DFT results

Q: What does B3LYP-D4/C-PCM with no outer waters give for the water-solvated [Ba(C3H2O4)(H2O)6] complex (distorted dodecahedral, singlet, ligand bound by 2 carboxyl O; ligand, in any protonation state: malonate)?
A: The shortest bond length from Ba to the ligand's carboxyl O is 2.712 Å, the longest bond length from Ba to the ligand's carboxyl O is 2.890 Å, the shortest bond length from Ba to water is 2.798 Å and the longest bond length from Ba to water is 2.899 Å.